DFT results

We ran r²SCAN on Hf$_2$Ta$_2$CN (Cmmm) and found that its cell volume per atom is 14.7 Å³ per atom.